Simulation summary

| Compound | Space group | Case | Theory | Remark | γ_surf [J m⁻²] |
|---|---|---|---|---|---|
| tetragonal Cs3BN2 (112) | I4/mmm, No. 139 | - | r2SCAN+rVV10 | perhaps lowered by a distortion | 0.3 |
| tetragonal ZrIn3 (110) | I4/mmm, No. 139 | - | r2SCAN+rVV10 | - | 1.2 |
| defect chalcopyrite HgAl2Se4 (114) | I-4, No. 82 | - | r2SCAN+rVV10 | - | 0.7 |
| ZnMo3S4 | P1 | (01-1) surface | r2SCAN+rVV10 | - | 0.8 |
| Ag2BiTaO6 | R-3 | (01-15) surface | r2SCAN+rVV10 | may be polar | 1.0 |
| orthorhombic Sr3Rh8B6 (010) | Fmmm, No. 69 | - | r²SCAN | - | 1.7 |
| cubic CaNi2Ga (110) | Fm-3m, No. 225 | non-spin-polarized | r²SCAN | - | 0.4 |
| tetragonal LaRh2Si2 (001) | I4/mmm, No. 139 | - | r²SCAN | - | 1.4 |
| hexagonal La3Mg3Ni2Zn (20-21) | P-62m, No. 189 | non-spin-polarized | r²SCAN | - | 0.9 |
| Cu3Au-type TiIr3 (221) | - | - | GGA-PBE | - | 2.7 |
| tetragonal AcInGe (112) | I41md, No. 109 | - | r²SCAN | - | 0.6 |
| monoclinic Ba2Pd2Pb (100) | C2/c, No. 15 | - | r²SCAN | - | 0.5 |
| orthorhombic TaRuH (001) | Pmma, No. 51 | - | r2SCAN+rVV10 | - | 1.7 |
| Mg2Ni3Si Laves phase (01-12) | - | non-spin-polarized | r²SCAN | - | 1.9 |
| tetragonal Th2Ge (101) | I4/mcm, No. 140 | - | GGA-PBE | - | 1.3 |
| monoclinic CsPt2P2 (001) | C2/m, No. 12 | alternative termination | r²SCAN | - | 0.5 |
| Cu2CdI4 | I-42m | (110) surface | optB86b-vdW | - | 0.3 |
| AuNbS2 | P-6m2 | (0001) surface | GGA-PBE | - | 0.8 |
| trigonal LiSnS2 (0001) | P-3m1, No. 164 | - | r2SCAN+rVV10 | - | 0.4 |
| YCuOSe | P4/nmm | (001) surface | r2SCAN+rVV10 | - | 1.0 |
| tetragonal Ca2ScNbSb2 (001) | P-4m2, No. 115 | - | r2SCAN+rVV10 | - | 0.6 |
| cubic LaPd3H (111) | Pm-3m, No. 221 | - | r2SCAN+rVV10 | - | 0.6 |
| cubic KPt3 (110) | Pm-3m, No. 221 | - | r2SCAN+rVV10 | - | 0.5 |
| hexagonal Lu2In (10-12) | P63/mmc, No. 194 | - | GGA-PBE | - | 1.1 |